Computed values

## La3CoCu2 [Pnma]
DFT-r2SCAN results
occupation n_5d per La atom: 2.4
occupied La 5d band centre relative to E<sub>F</sub>: -1.71 eV
occupation n_4f per La atom: 0.2
occupied La 4f band centre relative to E<sub>F</sub>: -1.50 eV
occupation n_3d per Co atom: 7.9
occupied Co 3d band centre relative to E<sub>F</sub>: -1.56 eV

## Y<sub>8</sub>ZnAl<sub>2</sub> [C2/m]
DFT-r2SCAN results
elastic stiffness constant C<sub>44</sub>: 42.5 GPa
elastic stiffness constant C<sub>55</sub>: 14.0 GPa
elastic stiffness constant C<sub>66</sub>: 35.7 GPa
elastic stiffness constant C<sub>15</sub>: -2.3 GPa
elastic stiffness constant C<sub>25</sub>: 0.3 GPa
elastic stiffness constant C<sub>35</sub>: -4.0 GPa